Calculated properties

When Hf3Cr2C2N3 (space group R3m) is calculated with MACE-MPA-0 (machine-learned potential), the elastic constant C44 is 156.3 GPa, the Poisson's ratio (Hill average) is 0.238, the longitudinal speed of sound in a polycrystal is 6.265 km/s, the transverse speed of sound in a polycrystal is 3.671 km/s and the elastic Debye temperature is 552.2 K.
When Mg6 O8 Sn1 (space group Fm3̄m) ((001) plane strained biaxially by +1.5%) is calculated with GGA-PBEsol, the volume is 11 Å³ per atom.